Calculated properties

Sc₄PdZnGa₂ (R3̄m), (112̄0) slab, thickness t = 7.0 Å by HSE06 -> mean density of states in a window of roughly ±0.2 eV centred on EF 0.515 states/eV per atom
NiAgZn₄ (C2/m) by OFR2 -> mean density of states in a window of roughly ±0.2 eV centred on EF 0.306 states/eV per atom
CoCuAl₂ (Fm3̄m) by r2SCAN+rVV10 -> mean density of states in a window of roughly ±0.2 eV centred on EF 0.514 states/eV per atom, mean Fermi velocity ⟨vF⟩ 5.488 10⁵ m/s
NbRhAu (I4mm), (110) surface, 7.1 Å film by HSE06 -> mean density of states in a window of roughly ±0.2 eV centred on EF 0.533 states/eV per atom